ScCu4Cd (F-43m), +2.4% biaxial strain in the (110) plane, other dimensions held by r2SCAN meta-GGA (remark: without LO-TO splitting) → highest zone-center phonon frequency 275 cm-1
InAl4PAs4 (R3m), +1% biaxial strain in the (0001) plane by DFT (PBEsol) (remark: without LO-TO splitting) → highest zone-center phonon frequency 424 cm-1
rhombohedral MgHfF6 (R-3), in the MgTiF6 lattice by r2SCAN meta-GGA (remark: without LO-TO splitting) → highest zone-center phonon frequency 654 cm-1
cubic Ba2ZrSnO6 (Fm-3m), at a pressure of 4.5 GPa by DFT (PBEsol) (remark: without LO-TO splitting) → highest zone-center phonon frequency 804 cm-1